Computed values

r2SCAN with HSE06 band edges gives the Vac_B defect in YBO2Se (#36) (remark: further charges may be stable) a zero-phonon energy for hole capture at a centre of charge -3 of 1.85 eV, a dFC (hole capture, initial charge state -3) of 0.94 eV, a ⟨ħω⟩ (h⁺ capture, initial q = -3) of 14 meV, a Huang–Rhys factor S (lower bound, hole capture, q = -3) of 64.9, a ΔEb (classical, nonradiative hole capture, q = -3) of 0.22 eV and an emission maximum assuming radiative hole capture by a center of charge -3 of 0.91 eV.